Crystal & Case & Functional & Remark & Result \\
\hline
gaseous Ni(CO)2(PF3) & name: dicarbonyl(trifluorophosphine)nickel & binary-encounter-Bethe (BEB) theory on G0W0 levels//ωB97X-D3(BJ) & not checked against measurements & electron collisional ionisation rate coefficient in a Maxwellian plasma with kT_e = 2 eV 3.9e-16 m³/s; electron collisional ionisation rate coefficient in a Maxwellian plasma with kT_e = 3 eV 2.5e-15 m³/s; electron collisional ionisation rate coefficient in a Maxwellian plasma with kT_e = 5 eV 1.5e-14 m³/s; electron collisional ionisation rate coefficient in a Maxwellian plasma with kT_e = 10 eV 8.4e-14 m³/s \\
gaseous In(iPr)3 & name: triisopropylindium & binary-encounter-Bethe (BEB) theory on G0W0 levels//ωB97X-D3(BJ) & not checked against measurements & electron collisional ionisation rate coefficient in a Maxwellian plasma with kT_e = 2 eV 1.1e-15 m³/s; electron collisional ionisation rate coefficient in a Maxwellian plasma with kT_e = 3 eV 7.8e-15 m³/s; electron collisional ionisation rate coefficient in a Maxwellian plasma with kT_e = 5 eV 4.7e-14 m³/s; electron collisional ionisation rate coefficient in a Maxwellian plasma with kT_e = 10 eV 2.3e-13 m³/s \\
gaseous PhNO2 & name: nitrobenzene & binary-encounter-Bethe (BEB) theory on G0W0 levels//ωB97X-D3(BJ) & not checked against measurements & electron collisional ionisation rate coefficient in a Maxwellian plasma with kT_e = 2 eV 3.4e-16 m³/s; electron collisional ionisation rate coefficient in a Maxwellian plasma with kT_e = 3 eV 2.9e-15 m³/s; electron collisional ionisation rate coefficient in a Maxwellian plasma with kT_e = 5 eV 2e-14 m³/s; electron collisional ionisation rate coefficient in a Maxwellian plasma with kT_e = 10 eV 1.1e-13 m³/s \\
gaseous Ta(OH)2 & name: dihydroxotantalum & binary-encounter-Bethe (BEB) theory on G0W0 levels//ωB97X-D3(BJ) & not checked against measurements; a ground state's spin is unsure & electron collisional ionisation rate coefficient in a Maxwellian plasma with kT_e = 2 eV 1.5e-15 m³/s; electron collisional ionisation rate coefficient in a Maxwellian plasma with kT_e = 3 eV 6.7e-15 m³/s; electron collisional ionisation rate coefficient in a Maxwellian plasma with kT_e = 5 eV 2.7e-14 m³/s; electron collisional ionisation rate coefficient in a Maxwellian plasma with kT_e = 10 eV 9.8e-14 m³/s \\
gaseous VI & name: vanadium monoiodide & binary-encounter-Bethe (BEB) theory on Hartree-Fock orbitals with an ωB97M-V threshold & not checked against measurements; its ionization threshold is unsure & electron collisional ionisation rate coefficient in a Maxwellian plasma with kT_e = 2 eV 1.5e-15 m³/s; electron collisional ionisation rate coefficient in a Maxwellian plasma with kT_e = 3 eV 7.9e-15 m³/s; electron collisional ionisation rate coefficient in a Maxwellian plasma with kT_e = 5 eV 3.4e-14 m³/s; electron collisional ionisation rate coefficient in a Maxwellian plasma with kT_e = 10 eV 1.2e-13 m³/s \\
gaseous WF5(OtBu) & name: (tert-butoxo)pentafluorotungsten & binary-encounter-Bethe (BEB) theory on G0W0 levels//ωB97X-D3(BJ) & not checked against measurements & electron collisional ionisation rate coefficient in a Maxwellian plasma with kT_e = 2 eV 1.1e-16 m³/s; electron collisional ionisation rate coefficient in a Maxwellian plasma with kT_e = 3 eV 1.6e-15 m³/s; electron collisional ionisation rate coefficient in a Maxwellian plasma with kT_e = 5 eV 1.5e-14 m³/s; electron collisional ionisation rate coefficient in a Maxwellian plasma with kT_e = 10 eV 1.1e-13 m³/s \\
gaseous SiF3(SMe) & name: trifluoro(methanethiolato)silane & binary-encounter-Bethe (BEB) theory on G0W0 levels//ωB97X-D3(BJ) & not checked against measurements & electron collisional ionisation rate coefficient in a Maxwellian plasma with kT_e = 2 eV 1.6e-16 m³/s; electron collisional ionisation rate coefficient in a Maxwellian plasma with kT_e = 3 eV 1.5e-15 m³/s; electron collisional ionisation rate coefficient in a Maxwellian plasma with kT_e = 5 eV 1.1e-14 m³/s; electron collisional ionisation rate coefficient in a Maxwellian plasma with kT_e = 10 eV 6.6e-14 m³/s \\
gaseous Mn(MeCp)(CO)2 & name: dicarbonyl(methylcyclopentadienyl)manganese & binary-encounter-Bethe (BEB) theory on G0W0 levels//ωB97X-D3(BJ) & not checked against measurements; a ground state's spin is unsure & electron collisional ionisation rate coefficient in a Maxwellian plasma with kT_e = 2 eV 1.1e-15 m³/s; electron collisional ionisation rate coefficient in a Maxwellian plasma with kT_e = 3 eV 6.5e-15 m³/s; electron collisional ionisation rate coefficient in a Maxwellian plasma with kT_e = 5 eV 3.5e-14 m³/s; electron collisional ionisation rate coefficient in a Maxwellian plasma with kT_e = 10 eV 1.7e-13 m³/s \\
gaseous RuH2(CO)2 & name: dicarbonyldihydridoruthenium & binary-encounter-Bethe (BEB) theory on Hartree-Fock orbitals with an ωB97M-V threshold & not checked against measurements & electron collisional ionisation rate coefficient in a Maxwellian plasma with kT_e = 2 eV 4.9e-16 m³/s; electron collisional ionisation rate coefficient in a Maxwellian plasma with kT_e = 3 eV 3.2e-15 m³/s; electron collisional ionisation rate coefficient in a Maxwellian plasma with kT_e = 5 eV 1.8e-14 m³/s \\
gaseous SeO2F & name: fluorodioxoselenium & binary-encounter-Bethe (BEB) theory on G0W0 levels//ωB97X-D3(BJ) & not checked against measurements & electron collisional ionisation rate coefficient in a Maxwellian plasma with kT_e = 2 eV 4.7e-17 m³/s; electron collisional ionisation rate coefficient in a Maxwellian plasma with kT_e = 3 eV 6e-16 m³/s; electron collisional ionisation rate coefficient in a Maxwellian plasma with kT_e = 5 eV 5.4e-15 m³/s; electron collisional ionisation rate coefficient in a Maxwellian plasma with kT_e = 10 eV 3.7e-14 m³/s \\
gaseous SnF2Cl2 & name: dichlorodifluorotin & binary-encounter-Bethe (BEB) theory on G0W0 levels//ωB97X-D3(BJ) & not checked against measurements & electron collisional ionisation rate coefficient in a Maxwellian plasma with kT_e = 2 eV 8.6e-17 m³/s; electron collisional ionisation rate coefficient in a Maxwellian plasma with kT_e = 3 eV 1.1e-15 m³/s; electron collisional ionisation rate coefficient in a Maxwellian plasma with kT_e = 5 eV 1e-14 m³/s; electron collisional ionisation rate coefficient in a Maxwellian plasma with kT_e = 10 eV 6.5e-14 m³/s \\
gaseous V(vinyl)Cl3 & name: trichloro(vinyl)vanadium & binary-encounter-Bethe (BEB) theory on G0W0 levels//ωB97X-D3(BJ) & not checked against measurements & electron collisional ionisation rate coefficient in a Maxwellian plasma with kT_e = 2 eV 3.6e-16 m³/s; electron collisional ionisation rate coefficient in a Maxwellian plasma with kT_e = 3 eV 3.4e-15 m³/s; electron collisional ionisation rate coefficient in a Maxwellian plasma with kT_e = 5 eV 2.4e-14 m³/s; electron collisional ionisation rate coefficient in a Maxwellian plasma with kT_e = 10 eV 1.3e-13 m³/s \\
gaseous SnCl(NH2)3 & name: triamidochlorotin & binary-encounter-Bethe (BEB) theory on G0W0 levels//ωB97X-D3(BJ) & not checked against measurements & electron collisional ionisation rate coefficient in a Maxwellian plasma with kT_e = 2 eV 3.8e-16 m³/s; electron collisional ionisation rate coefficient in a Maxwellian plasma with kT_e = 3 eV 3.3e-15 m³/s; electron collisional ionisation rate coefficient in a Maxwellian plasma with kT_e = 5 eV 2.1e-14 m³/s; electron collisional ionisation rate coefficient in a Maxwellian plasma with kT_e = 10 eV 1.1e-13 m³/s \\
gaseous SnH3(NH2) & name: amidotrihydridotin & binary-encounter-Bethe (BEB) theory on G0W0 levels//ωB97X-D3(BJ) & not checked against measurements & electron collisional ionisation rate coefficient in a Maxwellian plasma with kT_e = 2 eV 2.3e-16 m³/s; electron collisional ionisation rate coefficient in a Maxwellian plasma with kT_e = 3 eV 2e-15 m³/s; electron collisional ionisation rate coefficient in a Maxwellian plasma with kT_e = 5 eV 1.3e-14 m³/s; electron collisional ionisation rate coefficient in a Maxwellian plasma with kT_e = 10 eV 6.3e-14 m³/s \\
gaseous Ni(CO)3(PMe3) & name: tricarbonyl(trimethylphosphine)nickel & binary-encounter-Bethe (BEB) theory on G0W0 levels//ωB97X-D3(BJ) & not checked against measurements & electron collisional ionisation rate coefficient in a Maxwellian plasma with kT_e = 2 eV 8.5e-16 m³/s; electron collisional ionisation rate coefficient in a Maxwellian plasma with kT_e = 3 eV 5.3e-15 m³/s; electron collisional ionisation rate coefficient in a Maxwellian plasma with kT_e = 5 eV 3.1e-14 m³/s; electron collisional ionisation rate coefficient in a Maxwellian plasma with kT_e = 10 eV 1.6e-13 m³/s \\
gaseous Ta(NtBu)(OH)3 & name: (tert-butylimido)trihydroxotantalum & binary-encounter-Bethe (BEB) theory on G0W0 levels//ωB97X-D3(BJ) & not checked against measurements & electron collisional ionisation rate coefficient in a Maxwellian plasma with kT_e = 2 eV 5.6e-16 m³/s; electron collisional ionisation rate coefficient in a Maxwellian plasma with kT_e = 3 eV 4.6e-15 m³/s; electron collisional ionisation rate coefficient in a Maxwellian plasma with kT_e = 5 eV 3.1e-14 m³/s; electron collisional ionisation rate coefficient in a Maxwellian plasma with kT_e = 10 eV 1.7e-13 m³/s \\